Calculated properties

Co3B (001) in Pnma, No. 62, 8.7 Å film; PET-OMat-S (machine-learned potential); γ_surf 2.7 J/m^2
Pd2GeSi (110) in P4/mmm, No. 123, 4.3 Å film; DFT (PBEsol) (remark: doubtful: it includes the strain energy of another functional's geometry); γ_surf 0.9 J/m^2
LiPd3 (111) in Pm-3m, No. 221, 4.5 Å film; DFT-LDA (remark: doubtful: it includes the strain energy of another functional's geometry); γ_surf 1.6 J/m^2
crocoite (CrPbO4), (001) facet, 3.5 Å film; DFT (PBEsol) (remark: doubtful); γ_surf 0.2 J/m^2
AlRu2Mo (110) in Fm-3m, No. 225, 8.6 Å film; DFT (PBE) (remark: doubtful: it includes the strain energy of another functional's geometry); γ_surf 2.1 J/m^2
tetragonal TiSrO3 (100), 5.6 Å film; DFT (PBE); γ_surf 0.8 J/m^2
GaInSeTe (100) in C2, No. 5, 12.7 Å film; MACE-MPA-0 (machine-learned potential); γ_surf 0.1 J/m^2
CdLi3 (110) in Fm-3m, No. 225, 9.3 Å film; PET-OMAD-S (machine-learned potential); γ_surf 0.5 J/m^2
GeBiTe2 (11-20) in R-3m, No. 166, 8.3 Å film; vdW-DF-cx (remark: doubtful: it includes the strain energy of another functional's geometry); γ_surf 0.5 J/m^2
LaO (110) in Fm-3m, No. 225, 9.0 Å film; DFT (PBEsol); γ_surf 1.5 J/m^2
arsenopyrite-type CoSb2 (001), 8.6 Å film; MACE-MPA-0 (machine-learned potential) (remark: doubtful); γ_surf 0.8 J/m^2
Na5Cl3Br2 in C2/m, (100) surface, 9.1 Å film; r2SCAN meta-GGA (remark: doubtful: it includes the strain energy of another functional's geometry); γ_surf 0.3 J/m^2